Calculated properties

amorphous In-Ga-Zn oxide (In:Ga:Zn = 1:3:2), Zn atom (bonded to 5 O; 2.50 Å from the defect) at an O vacancy holding two H (charge +2; as one H on metal and a hydroxyl; the missing O was bonded to 2 Ga and 2 Zn; nearest metals Zn at 1.5 Å, Ga at 1.9 Å, Zn at 2.2 Å, Ga at 2.3 Å and Ga at 3.3 Å) by r2SCAN meta-GGA (remark: such values missed their lab check; a learned potential made the glass) → nuclear quadrupole coupling constant C_Q of ⁶⁷Zn -14.9 MHz, electric-field-gradient (EFG) asymmetry η 0.76
a-Ga-Zn-O (cation ratio Ga:Zn = 1:5), Zn atom (bonded to 3 O and 1 H; to 4 O without the defect; 1.72 Å from the defect) at interstitial H (charge -1; as H on metal; nearest metals Zn at 1.6 Å, Zn at 1.7 Å, Zn at 3.1 Å, Zn at 3.5 Å and Ga at 3.5 Å) by r2SCAN meta-GGA (remark: such values missed their lab check; a learned potential made the glass; usually not the lowest form at this charge; includes a lasting rearrangement of the glass) → nuclear quadrupole coupling constant C_Q of ⁶⁷Zn 25.3 MHz, electric-field-gradient (EFG) asymmetry η 0.51
amorphous In-Ga-Zn-O (In:Ga:Zn = 1:3:6), Zn atom (neighbours O at 1.92, 2.09 and 2.15 Å; H at 1.62 Å; nearest metal Ga at 2.85 Å; 1.62 Å from the defect) at an O vacancy holding one H (charge -1; as H on metal; the missing O was bonded to 3 In and 1 Zn; nearest metals In at 2.1 Å, Zn at 2.3 Å, In at 2.4 Å, In at 2.4 Å and In at 3.1 Å) by LAK on r2SCAN geometries (remark: such values missed their lab check; a learned potential made the glass; it may ionize in a larger cell; metals trap two of the electrons, and in HSE06 such forms are almost never as stable as charge +1) → nuclear quadrupole coupling constant C_Q of ⁶⁷Zn 44.6 MHz, electric-field-gradient (EFG) asymmetry η 0.72
wurtzite gallium mononitride, V_N–Al_Ga pair, overall spin moment 1 μB when the defect charge is +2, 0 μB when it is +1 by HSE06 hybrid DFT (remark: one charge is never the lowest (negative U); the pair isn't bound at some charges) → ΔQ in the one-dimensional configuration coordinate diagram (+2/+1) 3.34 amu^½ Å, maximum ionic displacement between the +2 and +1 charge states 0.22 Å
the reactant complex of the gas-phase ligand exchange IrF6 + Al(N(CH3)2)3 → Ir(N(CH3)2)F5 + Al(N(CH3)2)2F, quartet by ωB97M-V//ωB97X-D3(BJ) (remark: not checked against measurements; spin-contaminated; strong spin-orbit coupling is left out) → enthalpy minus the summed enthalpies of the isolated reactants, all at 298 K -409.5 kJ mol⁻¹
gaseous SiF2(NH2), name: amidodifluorosilicon by binary-encounter-Bethe (BEB) theory on G0W0 levels//ωB97X-D3(BJ) (remark: not checked against measurements) → electron energy at the peak of the ionisation cross section 92 eV
zinc blende cadmium(II) telluride, V_Cd–Cl_Te pair, ground-state configuration in each charge state by r2SCAN meta-GGA (remark: not checked against measurements) → ΔV_rel (q = -1, E_F = E_V) -31.6 Å³, charge-state -1 relaxation volume, Fermi level pinned to the conduction band edge -44.4 Å³, gradient of formation energy against tensile biaxial strain, (001) plane, charge -1, p-type limit (E_F at VBM) 52 meV/%, strain sensitivity of the defect formation energy under [110] uniaxial tensile stress, signed minimum over orientations (q = -1, Fermi level at VBM) 19 meV/%, upper limit over orientations of the formation energy vs. tensile strain slope, uniaxial stress along [110], charge -1, Fermi energy at the valence band edge 34 meV/%
bare Pd(111) substrate, ordered monolayer of the phosphonic acid C12H27O3P (R-PO(OH)2 → RPO3H* + ½ H2, R = dodecyl), coverage 4.36 molecules nm⁻², 2 per surface cell by r2SCAN+rVV10 on rev-vdW-DF2 geometries (remark: this kind of calculation missed its lab check; r2SCAN+rVV10's magnetism here may be an artefact; such changes were mostly too negative; without spin, though the layer may be magnetic) → WF shift vs. uncoated substrate -1.49 eV
the reaction H2O2* → 2 OH* on Rh(111) precovered with 3.0 PF3 per nm², 1.01 nm² cell by harmonic transition-state theory on r2SCAN+rVV10//rev-vdW-DF2 (remark: the same calculation in rev-vdW-DF2 missed its lab check on clean surfaces' barriers; any barrier to entering the layer is left out; the slab's lower magnetic state isn't used) → log10 of the reactive uptake coefficient at 300 °C, excluding site blocking by the layer 0.0
an extra N atom in amorphous TaC, in one cell, at the highest saddle of the easiest endless path, with nearby atoms C 1.46, Ta 1.93, Ta 1.96, Ta 2.46 Å away, without zero-point energy by PBEsol on rescaled r2SCAN geometries (remark: not checked against measurements; a site's energy may be too low, if the glass itself settled; a most stable site has a host atom moved to another place, and a lower one may have been missed; for H in metallic glasses such barriers are mostly above the measured ones; a learned potential made the glass) → activation energy of the diffusion coefficient 3.82 eV
alpha-aluminium oxide, point defect Fe_i, overall spin moment 1 μB when the defect charge is -1, 2 μB when it is -2 by r2SCAN meta-GGA (remark: one charge is never the lowest (negative U); the spin is unsure; a lower electronic state was found; one vibration describes it poorly; from an extrapolated curve; such values missed their lab check) → Huang–Rhys factor S for relaxation in charge state -2 from the geometry of charge state -1 48
one Sr adatom on free-standing monolayer 1H-MoS2 with a 21.8° pentagon-heptagon tilt boundary containing Mo-Mo bonds by RPBE on r2SCAN+rVV10 geometries (remark: not checked against measurements; assumes that the spin changes freely) → out-of-plane migration barrier through the layer from the landing site 7.14 eV
tetragonal (P42/nmc) HfO2 with Nd on 6.25% of the cation sites and compensating vacancies on 1.56% of the O sites, clamped to the polar phase's (001) plane at 0% biaxial strain, in its own lowest orientation, one quasi-random Hf30Nd2O63 cell by HSE06 on r2SCAN+rVV10 geometries (remark: not checked against measurements; the tetragonal cell is distorted, and is tetragonal only on average; 4f levels left out) → top of the occupied states relative to that of the polar orthorhombic Pca2_1 film, anion-aligned 0.05 eV, conduction band minimum relative to that of the polar Pca21 film (aligned at the anions) 0.74 eV
TiN(111)/orthorhombic Hf0.5Zr0.5O2/TiN(111) stack, Hf atom (bonded to 5 O at 2.01 to 2.20 Å and 1 Ti at 3.43 Å; 2.5 Å from the defect's centre; 2.8 Å into the orthorhombic Hf0.5Zr0.5O2 from the electrode's outer plane that the polarization points away from) at an O vacancy (1.4 Å outside the electrode's outer plane that the polarization points away from) in a stack by LAK ΔSCF on r2SCAN geometries (remark: atoms' shifts narrowly missed their lab check; one small model of the interface; the stack's own moments are left out; a final state screened by an electron from the metal, up to 1 eV under the poorly screened one; the oxide's binding energies are probably too high) → offset of the solid's Fermi-referenced Hf 4f binding energy from the vacuum-referenced Hf 4f ionization energy of gaseous HfF4 -8.87 eV
H/Si(001)-(2×1) surface, reaction Si(SiH3)4(g) + H* → Si(SiH3)3* + SiH4(g) (exchange with a surface group; the two bonds swap partners) at a surface Si atom, A_cell = 2.36 nm² by r2SCAN+rVV10 (remark: its k-points omit Γ, so the gap may be too wide) → position of the reacted slab's lowest empty electronic state relative to E_vac after release of any product gas -3.41 eV
the gas-phase oxidative addition Rh(CH2CHCH2)(CO)2 + Cl2 → Rh(CH2CHCH2)Cl2(CO)2 by PBE0-D3(BJ)//ωB97X-D3(BJ) (remark: the same calculation in ωB97M-V missed its lab check on transition metals' reaction enthalpies) → Δ_rH(298 K) -198.6 kJ mol⁻¹
Si(OH)3-Si(OH)3 + H2O in water, Si-Si bond cleavage (cluster model of silicon), pure water, 3 explicit water molecules added, associative alternative to the lowest pathway identified by LC-ωPBE-D3(BJ)/SMD//B3LYP-D4 (remark: this method missed its lab check) → Gibbs free energy barrier at 25 °C (largest rise from the reactants or any preceding minimum) 136.6 kJ mol⁻¹
product complex of the gas-phase silylation Ir(acac)3 + SiH4 → Ir(SiH3)(acac)2 + Hacac, singlet; Hacac: acetylacetone (enol), acac: acetylacetonate by ωB97X-D3(BJ) → length of the Ir–O bond that is cleaved in the reaction 5.01 Å, MBO of the Ir–O bond that breaks in the reaction 0.00, length of the H–Si bond that is cleaved in the reaction 4.16 Å, MBO of the H–Si bond that breaks in the reaction 0.00, distance between the Ir and Si atoms that become bonded in the reaction 2.26 Å, Mayer bond order of the Ir–Si bond formed in the reaction 1.21
H-covered Ge(100)-(2×1) at 1 ML (one H per dimer atom), reaction Ge-H* + Ti(NMe2)4 → Ge-Ti(NMe2)3* + HNMe2 (ligand exchange on a hydrogen-ended surface), in-plane supercell area 1.28 nm² by RPBE//r2SCAN+rVV10 (remark: not checked against measurements; a lower path may exist) → energy barrier measured from the adsorbed state 0.39 eV, ΔE‡ measured from the infinitely separated reactants 0.95 eV, reverse barrier height with respect to the products in their adsorbed state 0.03 eV, maximum uphill energy along the full pathway through desorption, from any state to any later one 0.95 eV
reaction Ru(acac)2(CO)2* → Ru(acac)(CO)2* + acac* on Ru(0001) precovered with 7.5 O per nm², 1.59 nm² cell, acac: acetylacetonate by r2SCAN+rVV10//rev-vdW-DF2 (remark: the same calculation in rev-vdW-DF2 missed its lab check on clean surfaces' barriers; only an estimate, as no saddle converged) → barrier height from the adsorbed reactant to the transition state 0.92 eV
gaseous InMeCl2, name: dichloro(methyl)indium by binary-encounter-Bethe (BEB) theory on G0W0 levels//ωB97X-D3(BJ) (remark: not checked against measurements) → Maxwellian electron-impact ionization rate coefficient at T_e = 2 eV 2.9e-16 m³/s, Maxwellian electron-impact ionization rate coefficient at T_e = 3 eV 2.7e-15 m³/s, Maxwellian electron-impact ionization rate coefficient at T_e = 5 eV 1.9e-14 m³/s, Maxwellian electron-impact ionization rate coefficient at T_e = 10 eV 1e-13 m³/s
second intermediate in the aqueous cleavage of the Ge-Ge bond of GeH2(OH)-GeH3 (a cluster model of germanium) by NH2O⁻, 3 further explicit waters, etchant at 1 mol/L, associative path; at this point: with the bond broken and a new group on the center by ωB97M-V/SMD//B3LYP-D4 → IAO charge on the central Ge atom 1.17 e, q_IAO(leaving Ge) -0.40 e
hexagonal lanthanum(III) oxide, N_O–Hf_La pair, net charge 0, at the O lattice position having 4 La atoms 2.37 to 2.45 Å away by r2SCAN meta-GGA (remark: such values missed their lab check, which had only other elements) → initial-state La 3d core-level binding-energy shift relative to the perfect crystal, averaged over 3 atoms 2.8 Å from the defect center -0.07 eV, initial-state La 3d core-level binding-energy shift relative to the perfect crystal, averaged over 2 atoms 4.2 Å from the defect center 0.10 eV, initial-state shift in La 3d core-electron binding energy (ΔCEBE) from its perfect-crystal value, for a single atom 4.6 Å from the defect center 0.06 eV
complex of MoO2(CH3)2 with Al(CH3)2Br formed when MoO2(CH3)Br and Al(CH3)3 exchange ligands in the gas phase, 2S+1 = 1 by PBE0-D3(BJ)//ωB97X-D3(BJ) (remark: not checked against measurements) → enthalpy minus the summed enthalpies of the isolated reactants, all at 298 K -152.1 kJ mol⁻¹
β-Si3N4(0001) with 6.0 NH2 and 6.0 NH per nm², loss peak (mostly the antisymmetric N-H stretch of weakly hydrogen-bonded NH2 bonded to Si) in the infrared difference spectrum (after less before, reacting groups only, field normal to the surface, 20 cm-1 line width) of the step N-H* + HfBr4 → N-HfBr3* + HBr, 1.5 nm² cell by r2SCAN+rVV10 (remark: such values missed their lab check in r2SCAN+rVV10; the product may have lower forms) → ν̃_harm 3601 cm⁻¹
single Sn adatom on the Zn(0001) surface by DFT (PBEsol) (remark: the same calculation in r2SCAN+rVV10 missed its lab check on barriers) → adatom migration barrier for hopping in the most favorable direction 0.066 eV
adsorbate-free Mo(110), band of the C-H stretch of CH3 bonded to Mo and Si (the highest in wavenumber of 3 such; 2 modes per cell) at the reacting site before the step F* + SiMe3* → SiMe3F (earlier: SiMe3F dissociates at its bond to F), 1.1 nm² per periodic cell by rev-vdW-DF2 → bond length averaged over the stretching bonds 1.103 Å
amorphous In-Ga-Zn-O (In:Ga:Zn = 2:3:1), H atom (neighbours Zn at 1.69 Å (which has 4 O), In at 1.91 Å (4 O); nearest O at 2.51 and 2.69 Å) at an O vacancy holding one H (charge -1; as H on metal; the missing O was bonded to 1 In, 1 Ga and 1 Zn; nearest metals In at 1.8 Å, Zn at 2.1 Å, Ga at 2.3 Å, In at 3.2 Å and In at 3.3 Å) by r2SCAN meta-GGA (remark: such values missed their lab check, which had only other elements; a learned potential made the glass; it may ionize in a larger cell; metals trap two of the electrons, and in HSE06 such forms are almost never as stable as charge +1; includes a lasting rearrangement of the glass) → C_Q(²H) 0.059 MHz, electric-field-gradient (EFG) asymmetry η 0.27
fcc Ir Σ5(001) twist GB with Mn solute, substituted for Ir, areal solute concentration 1.35 atoms/nm² by PBEsol + Landauer transport (remark: the same calculation in r2SCAN missed its lab check on pure metals' clean boundaries; what a magnetic solute adds depends strongly on the functional; may not be converged) → change in specific resistance relative to the clean grain boundary 0.053 fΩ m², area-normalized resistance 0.654 fΩ m², 1 − T̄ (T̄ = mean electron transmission probability) 57.2 %, Landauer conductance divided by cross-sectional area 0.8741 ×10¹⁵ S/m²
SiMe4 adsorbed on bare bixbyite Y2O3(111), 0.52 intact molecules per nm² by rev-vdW-DF2//r2SCAN+rVV10 (remark: not checked against measurements) → adsorption energy (negative if bound) -0.64 eV
4H-carborundum, carbon self-interstitial neighboring a substitutional vanadium impurity at the silicon site, 4H polytype, charge state +1, C_3v symmetry by r2SCAN meta-GGA (remark: the ground state's spin is unsure) → bond length r(C–C) in the defect center 1.323 Å, total spin moment m_spin 2 μB
silicon(IV) oxide (P42/mnm, #136), rutile-type, tension parallel to [100] (other stress components fully relaxed) by RPBE (remark: not checked against measurements; in r2SCAN an instability sets in before the peak) → engineering tensile strain at peak stress 17.5 %